bare W(110) slab, surface W atom (bonded to 10 W, and to O and Cl of the adsorbate; 0.1 Å above the adsorbate-free surface's top heavy atom) beside the adsorbed product of the step MoO2Cl* → MoO2* + Cl* (earlier: MoO2Cl2 dissociates at its bond to Cl), coverage 0.88 per nm² | r2SCAN+rVV10 (remark: the product may have lower forms) | shortest W-W bond distance: 2.64 Å | W-W bond length (max): 3.25 Å | substrate–adsorbate bond distance d(W–O): 2.19 Å | substrate–adsorbate bond distance d(W–Cl): 2.52 Å